DFT results

formula	system	theory	remark	mean ICOHP of the intact back bonds to Zn before the modification (lifted surface O bonded to 2 H of the added atoms) [eV]	mean ICOHP of the intact back bonds to Zn after the modification (lifted surface O bonded to 2 H of the added atoms) [eV]
HBr/a-InGaZnO4 (coverage 7.7 nm⁻², clean starting surface)	1.16 nm² cell	r2SCAN+rVV10	a rebuilt layer, which a real surface needn't reach; from a provisional projection; one patch of a glass that a learned potential made	-2.52	-1.56